First-principles data

DFT (r2SCAN) run on amorphous indium-zinc oxide (2:1 In:Zn), O atom (bonded to 3 In and 1 Zn; 2.42 Å from the defect) at an O vacancy with one H 4.4 Å away (charge -1; as H on metal; the missing O was bonded to 2 In and 2 Zn; the metals nearest to the vacant site are In at 1.8 Å, In at 2.0 Å, Zn at 2.2 Å, Zn at 3.2 Å and In at 3.5 Å) (remark: such values missed their lab check; a learned potential made the glass; the structure isn't a minimum in HSE06; it may ionize in a larger cell; metals trap two of the electrons, and in HSE06 such forms are almost never as stable as charge +1) finished: quadrupole coupling C_Q of ¹⁷O = 3.92 MHz, field-gradient asymmetry η = 0.47
LAK on r2SCAN geometries run on amorphous InGaZnO4, O atom (bonded to 1 In, 1 Ga and 1 Zn; 2.80 Å from the defect) at an O vacancy with one H 2.6 Å away (charge -1; as H on metal; the missing O was bonded to 1 In, 1 Ga and 1 Zn; the metals nearest to the vacant site are In at 1.5 Å, Ga at 1.6 Å, Ga at 2.6 Å, Ga at 3.5 Å and Ga at 3.6 Å) (remark: such values missed their lab check; a learned potential made the glass; the structure isn't a minimum in HSE06; metals trap two of the electrons, and in HSE06 such forms are almost never as stable as charge +1; the sign means little, as η is near 1) finished: quadrupole coupling C_Q of ¹⁷O = 3.82 MHz
LAK on r2SCAN geometries run on amorphous In-Ga-Zn oxide (In:Ga:Zn = 5:1:3), O atom (bonded to 3 In and 1 Zn; 2.38 Å from the defect) at interstitial H (charge -1; as a hydroxyl; nearest metals Zn at 2.6 Å, Zn at 2.6 Å, In at 2.6 Å, In at 2.6 Å and Ga at 2.7 Å) (remark: such values missed their lab check; a learned potential made the glass; metals trap two of the electrons, and in HSE06 such forms are almost never as stable as charge +1; includes a lasting rearrangement of the glass) finished: quadrupole coupling C_Q of ¹⁷O = -2.06 MHz
DFT (r2SCAN) run on amorphous mixed oxide of indium, gallium and zinc in the atomic proportions 2:1:2, O atom (bonded to 1 In and 3 Zn; 3.55 Å from the defect) at an O vacancy with one H 2.2 Å away (charge -1; as H on metal; the missing O was bonded to 3 In and 1 Ga; the metals nearest to the vacant site are Ga at 1.6 Å, In at 2.2 Å, In at 2.5 Å, In at 2.5 Å and Ga at 3.4 Å) (remark: such values missed their lab check; a learned potential made the glass; it may ionize in a larger cell; metals trap two of the electrons, and in HSE06 such forms are almost never as stable as charge +1; the sign means little, as η is near 1) finished: quadrupole coupling C_Q of ¹⁷O = -2.44 MHz, field-gradient asymmetry η = 1
HSE06 on r2SCAN geometries run on amorphous mixed oxide of indium, gallium and zinc in the atomic proportions 3:2:1, O atom (bonded to 2 In, 1 Ga and 1 Zn at 1.83 to 2.29 Å), sample 5, generated by quenching, no defect introduced (remark: such values missed their lab check; a learned potential made the glass) finished: quadrupole coupling C_Q of ¹⁷O = -4.00 MHz
LAK on r2SCAN geometries run on amorphous mixed oxide of indium, gallium and zinc in the atomic proportions 2:3:1, O atom (bonded to 1 In and 2 Ga; 3.93 Å from the defect) at an O vacancy (charge +2; the missing O was bonded to 3 In; nearest metals In at 2.2 Å, In at 2.4 Å, In at 2.7 Å, Ga at 2.8 Å and Zn at 3.3 Å) (remark: such values missed their lab check; a learned potential made the glass; the sign means little, as η is near 1) finished: quadrupole coupling C_Q of ¹⁷O = -5.47 MHz
HSE06 on r2SCAN geometries run on amorphous gallium-zinc oxide (1:1 Ga:Zn), O atom (bonded to 2 Ga and 2 Zn; to 1 Ga and 2 Zn without the defect; 2.82 Å from the defect) at interstitial H (charge -1; as H on metal; nearest metals Ga at 1.6 Å, Ga at 2.5 Å, Zn at 2.7 Å, Ga at 2.8 Å and Zn at 3.0 Å) (remark: such values missed their lab check; a learned potential made the glass; usually not the lowest form at this charge; includes a lasting rearrangement of the glass) finished: quadrupole coupling C_Q of ¹⁷O = 4.01 MHz
LAK on r2SCAN geometries run on amorphous gallium-zinc oxide (2:1 Ga:Zn), O atom (bonded to 2 Ga and 1 Zn; 3.03 Å from the defect) at an O vacancy (charge 0; the missing O was bonded to 2 Ga and 2 Zn; nearest metals Zn at 1.6 Å, Zn at 1.6 Å, Ga at 1.9 Å, Ga at 2.5 Å and Ga at 3.5 Å) (remark: such values missed their lab check; a learned potential made the glass) finished: quadrupole coupling C_Q of ¹⁷O = 4.79 MHz
HSE06 on r2SCAN geometries run on amorphous In-Ga oxide (In:Ga = 1:1), O atom (bonded to 3 Ga at 1.84 to 1.98 Å), defect-free, quenched sample 7 (remark: such values missed their lab check; a learned potential made the glass) finished: quadrupole coupling C_Q of ¹⁷O = 4.59 MHz
DFT (r2SCAN) run on amorphous Ga2O3, O atom (bonded to 3 Ga; 3.84 Å from the defect) at an O vacancy holding one H (charge +1; as H on metal; the missing O was bonded to 3 Ga; nearest metals Ga at 1.9 Å, Ga at 2.2 Å, Ga at 2.6 Å, Ga at 2.7 Å and Ga at 2.9 Å) (remark: such values missed their lab check; a learned potential made the glass) finished: quadrupole coupling C_Q of ¹⁷O = 5.21 MHz, field-gradient asymmetry η = 0.17
LAK on r2SCAN geometries run on amorphous In-Ga oxide (In:Ga = 1:5), O atom (bonded to 2 Ga; 2.91 Å from the defect) at an O vacancy holding one H (charge -1; as H on metal; the missing O was bonded to 1 In and 2 Ga; nearest metals Ga at 1.4 Å, Ga at 1.6 Å, In at 2.4 Å, Ga at 2.8 Å and Ga at 3.4 Å) (remark: such values missed their lab check; a learned potential made the glass; metals trap two of the electrons, and in HSE06 such forms are almost never as stable as charge +1) finished: quadrupole coupling C_Q of ¹⁷O = 3.83 MHz
HSE06 on r2SCAN geometries run on amorphous mixed oxide of indium, gallium and zinc in the atomic proportions 4:1:1, O atom (bonded to 2 In and 1 Ga; 3.13 Å from the defect) at interstitial H (charge -1; as a hydroxyl; nearest metals In at 2.5 Å, In at 2.7 Å, In at 2.8 Å, In at 3.2 Å and In at 3.3 Å) (remark: such values missed their lab check; a learned potential made the glass; metals trap two of the electrons, and in HSE06 such forms are almost never as stable as charge +1; includes a lasting rearrangement of the glass) finished: quadrupole coupling C_Q of ¹⁷O = 5.73 MHz
LAK on r2SCAN geometries run on amorphous gallium-zinc oxide (5:1 Ga:Zn), O atom (bonded to 2 Ga and 1 Zn; 2.91 Å from the defect) at interstitial H (charge -1; as a hydroxyl; nearest metals Zn at 2.2 Å, Ga at 2.6 Å, Ga at 2.7 Å, Ga at 2.8 Å and Ga at 2.9 Å) (remark: such values missed their lab check; a learned potential made the glass; metals trap two of the electrons; includes a lasting rearrangement of the glass) finished: quadrupole coupling C_Q of ¹⁷O = 5.05 MHz
LAK on r2SCAN geometries run on amorphous indium-zinc oxide (1:2 In:Zn), O atom (bonded to 2 In and 2 Zn; to 2 In and 1 Zn without the defect; 2.55 Å from the defect) at interstitial H (charge -1; as H on metal; nearest metals In at 1.8 Å, Zn at 1.9 Å, Zn at 2.1 Å, In at 2.9 Å and In at 2.9 Å) (remark: such values missed their lab check; a learned potential made the glass; usually not the lowest form at this charge) finished: quadrupole coupling C_Q of ¹⁷O = 2.26 MHz
HSE06 on r2SCAN geometries run on amorphous mixed oxide of indium, gallium and zinc in the atomic proportions 1:2:1, O atom (bonded to 2 In, 1 Ga and 1 Zn; to 2 In and 1 Ga without the defect; 2.66 Å from the defect) at interstitial H (charge -1; as H on metal; nearest metals Zn at 1.7 Å, Ga at 1.9 Å, Zn at 2.4 Å, Ga at 2.5 Å and In at 3.4 Å) (remark: such values missed their lab check; a learned potential made the glass; usually not the lowest form at this charge) finished: quadrupole coupling C_Q of ¹⁷O = 4.51 MHz
LAK on r2SCAN geometries run on amorphous In-Ga oxide (In:Ga = 2:1), O atom (bonded to 4 In; 2.99 Å from the defect) at an O vacancy (charge +2; the missing O was bonded to 2 In and 1 Ga; nearest metals Ga at 1.9 Å, In at 2.5 Å, In at 2.8 Å, In at 3.2 Å and In at 3.6 Å) (remark: such values missed their lab check; a learned potential made the glass; includes a lasting rearrangement of the glass) finished: quadrupole coupling C_Q of ¹⁷O = -1.52 MHz
LAK on r2SCAN geometries run on amorphous indium-gallium oxide (3:1 In:Ga), O atom (bonded to 4 In; 3.94 Å from the defect) at an O vacancy holding two H (charge +2; as one H on metal and a hydroxyl; the missing O was bonded to 3 In and 1 Ga; nearest metals Ga at 2.0 Å, In at 2.1 Å, In at 2.2 Å, In at 2.4 Å and In at 3.6 Å) (remark: such values missed their lab check; a learned potential made the glass) finished: quadrupole coupling C_Q of ¹⁷O = 2.79 MHz
DFT (r2SCAN) run on amorphous mixed oxide of indium, gallium and zinc in the atomic proportions 1:4:1, O atom (bonded to 3 Ga; 3.72 Å from the defect) at interstitial H (charge +1; as a hydroxyl; nearest metals Zn at 2.5 Å, Ga at 2.5 Å, Ga at 2.6 Å, Zn at 2.6 Å and Ga at 2.7 Å) (remark: such values missed their lab check; a learned potential made the glass) finished: quadrupole coupling C_Q of ¹⁷O = 5.27 MHz, field-gradient asymmetry η = 0.58
DFT (r2SCAN) run on amorphous In-Ga-Zn oxide (In:Ga:Zn = 3:1:2), O atom (bonded to 2 In and 2 Zn; 2.92 Å from the defect) at an O vacancy holding one H (charge -1; as H on metal; the missing O was bonded to 3 In; nearest metals In at 1.9 Å, In at 2.2 Å, In at 2.2 Å, Zn at 3.5 Å and Zn at 3.5 Å) (remark: such values missed their lab check; a learned potential made the glass; it may ionize in a larger cell; metals trap two of the electrons, and in HSE06 such forms are almost never as stable as charge +1; includes a lasting rearrangement of the glass; the sign means little, as η is near 1) finished: quadrupole coupling C_Q of ¹⁷O = 2.33 MHz, field-gradient asymmetry η = 0.91
DFT (r2SCAN) run on amorphous indium-zinc oxide (1:3 In:Zn), O atom (bonded to 1 In and 3 Zn at 1.97 to 2.24 Å), sample 6, generated by quenching, no defect introduced (remark: such values missed their lab check; a learned potential made the glass) finished: quadrupole coupling C_Q of ¹⁷O = -2.36 MHz, field-gradient asymmetry η = 0.56
DFT (r2SCAN) run on amorphous mixed oxide of indium, gallium and zinc in the atomic proportions 1:3:2, O atom (bonded to 2 In and 2 Zn; 2.95 Å from the defect) at interstitial H (charge -1; as a hydroxyl; nearest metals Ga at 2.3 Å, Zn at 2.5 Å, Zn at 3.0 Å, In at 3.2 Å and Zn at 3.4 Å) (remark: such values missed their lab check; a learned potential made the glass; metals trap two of the electrons, and in HSE06 such forms are almost never as stable as charge +1) finished: quadrupole coupling C_Q of ¹⁷O = -1.68 MHz, field-gradient asymmetry η = 0.83
LAK on r2SCAN geometries run on amorphous mixed oxide of indium, gallium and zinc in the atomic proportions 3:1:1, O atom (bonded to 3 In and 1 Ga; 3.65 Å from the defect) at interstitial H (charge +1; as a hydroxyl; nearest metals Zn at 2.2 Å, In at 2.4 Å, In at 2.6 Å, Ga at 2.6 Å and In at 2.9 Å) (remark: such values missed their lab check; a learned potential made the glass) finished: quadrupole coupling C_Q of ¹⁷O = -3.22 MHz
HSE06 on r2SCAN geometries run on amorphous mixed oxide of indium, gallium and zinc in the atomic proportions 2:1:3, O atom (bonded to 4 Zn; 3.23 Å from the defect) at an O vacancy with one H 3.6 Å away (charge -1; as H on metal; the missing O was bonded to 1 In, 2 Ga and 1 Zn; the metals nearest to the vacant site are Ga at 1.3 Å, In at 1.7 Å, Zn at 2.7 Å, Ga at 3.1 Å and Zn at 3.3 Å) (remark: such values missed their lab check; a learned potential made the glass; metals trap two of the electrons, and in HSE06 such forms are almost never as stable as charge +1) finished: quadrupole coupling C_Q of ¹⁷O = 2.57 MHz
DFT (r2SCAN) run on amorphous mixed oxide of indium, gallium and zinc in the atomic proportions 1:3:6, O atom (neighbours Zn at 1.87 Å (which has 4 O), Zn at 1.97 Å (4 O), Zn at 2.03 Å (4 O), In at 2.23 Å (5 O); 3.72 Å from the defect) at an O vacancy (charge +2; the missing O was bonded to 1 In and 3 Zn; nearest metals Zn at 2.0 Å, Zn at 2.0 Å, In at 2.4 Å, Zn at 2.5 Å and Zn at 2.9 Å) (remark: such values missed their lab check; a learned potential made the glass) finished: quadrupole coupling C_Q of ¹⁷O = 2.24 MHz, field-gradient asymmetry η = 0.81
HSE06 on r2SCAN geometries run on amorphous In-Zn oxide (In:Zn = 5:1), O atom (bonded to 4 In; 3.56 Å from the defect) at interstitial H (charge +1; as a hydroxyl; nearest metals Zn at 2.5 Å, In at 2.6 Å, In at 2.7 Å, In at 2.9 Å and In at 3.1 Å) (remark: such values missed their lab check; a learned potential made the glass) finished: quadrupole coupling C_Q of ¹⁷O = 2.04 MHz
HSE06 on r2SCAN geometries run on amorphous In-Ga-Zn oxide (In:Ga:Zn = 10:1:1), O atom (bonded to 3 In and 1 Ga at 1.84 to 2.36 Å), defect-free, quenched sample 7 (remark: such values missed their lab check; a learned potential made the glass) finished: quadrupole coupling C_Q of ¹⁷O = -2.36 MHz
LAK on r2SCAN geometries run on amorphous In2O3, O atom (bonded to 4 In; 2.92 Å from the defect) at interstitial H (charge -1; as H on metal; nearest metals In at 1.8 Å, In at 2.0 Å, In at 3.1 Å, In at 3.2 Å and In at 3.2 Å) (remark: such values missed their lab check; a learned potential made the glass; usually not the lowest form at this charge) finished: quadrupole coupling C_Q of ¹⁷O = 1.67 MHz
LAK on r2SCAN geometries run on amorphous mixed oxide of indium, gallium and zinc in the atomic proportions 5:1:6, O atom (bonded to 1 In and 3 Zn; 2.78 Å from the defect) at an O vacancy with one H 2.0 Å away (charge -1; as H on metal; the missing O was bonded to 1 In, 1 Ga and 1 Zn; the metals nearest to the vacant site are Zn at 1.6 Å, Ga at 1.7 Å, In at 2.3 Å, Zn at 3.4 Å and In at 3.4 Å) (remark: such values missed their lab check; a learned potential made the glass; it may ionize in a larger cell; metals trap two of the electrons, and in HSE06 such forms are almost never as stable as charge +1) finished: quadrupole coupling C_Q of ¹⁷O = 1.88 MHz
LAK on r2SCAN geometries run on amorphous indium-zinc oxide (1:1 In:Zn), O atom (bonded to 1 In and 2 Zn; 3.85 Å from the defect) at an O vacancy with one H 3.6 Å away (charge -1; as H on metal; the missing O was bonded to 1 In and 3 Zn; the metals nearest to the vacant site are In at 2.0 Å, Zn at 2.1 Å, In at 2.4 Å, In at 2.6 Å and Zn at 3.1 Å) (remark: such values missed their lab check; a learned potential made the glass; it may ionize in a larger cell; metals trap two of the electrons, and in HSE06 such forms are almost never as stable as charge +1) finished: quadrupole coupling C_Q of ¹⁷O = 2.05 MHz
HSE06 on r2SCAN geometries run on amorphous mixed oxide of indium, gallium and zinc in the atomic proportions 1:1:2, O atom (bonded to 4 Zn; 3.57 Å from the defect) at an O vacancy with one H 4.3 Å away (charge -1; as H on metal; the missing O was bonded to 2 In and 2 Zn; the metals nearest to the vacant site are In at 1.7 Å, Zn at 1.9 Å, Zn at 2.0 Å, Zn at 2.6 Å and Zn at 3.3 Å) (remark: such values missed their lab check; a learned potential made the glass; it may ionize in a larger cell; metals trap two of the electrons, and in HSE06 such forms are almost never as stable as charge +1; includes a lasting rearrangement of the glass) finished: quadrupole coupling C_Q of ¹⁷O = 3.70 MHz
HSE06 on r2SCAN geometries run on amorphous mixed oxide of indium, gallium and zinc in the atomic proportions 1:1:4, O atom (bonded to 1 In and 2 Zn; 3.62 Å from the defect) at an O vacancy with one H 2.1 Å away (charge -1; as H on metal; the missing O was bonded to 1 Ga and 2 Zn; the metals nearest to the vacant site are Ga at 1.5 Å, Zn at 1.6 Å, Zn at 1.9 Å, Ga at 3.3 Å and Zn at 3.4 Å) (remark: such values missed their lab check; a learned potential made the glass; it may ionize in a larger cell; metals trap two of the electrons, and in HSE06 such forms are almost never as stable as charge +1) finished: quadrupole coupling C_Q of ¹⁷O = 3.70 MHz
HSE06 on r2SCAN geometries run on amorphous Ga-Zn oxide (Ga:Zn = 1:2), O atom (bonded to 2 Ga and 1 Zn at 1.86 to 2.03 Å), defect-free, quenched sample 6 (remark: such values missed their lab check; a learned potential made the glass) finished: quadrupole coupling C_Q of ¹⁷O = 5.91 MHz